HSE06 on r2SCAN geometries gives an O atom (bonded to 2 In, 1 Ga and 1 Zn; 2.67 Å from the defect) at interstitial H (charge -1; as H on metal; nearest metals Zn at 1.7 Å, Zn at 1.8 Å, In at 2.2 Å, Zn at 2.5 Å and In at 3.2 Å) in am-InGaZnO4 (remark: such values missed their lab check; a learned potential made the glass; usually not the lowest form at this charge) a ¹⁷O quadrupole coupling constant (C_Q) of 1.57 MHz.